low-density a-InGaZnO4 model with ρ = 5.24 g·cm⁻³, Zn atom (bonded to 4 O; 2.80 Å from the defect) at interstitial H (charge +1; as a hydroxyl; nearest metals Ga at 2.4 Å, Ga at 2.5 Å, Ga at 2.5 Å, Ga at 2.6 Å and Zn at 2.8 Å)
functional: HSE06 on r²SCAN geometries
remark: such values missed their lab check; a learned potential made the glass
quadrupole coupling C_Q of ⁶⁷Zn: 49.3 MHz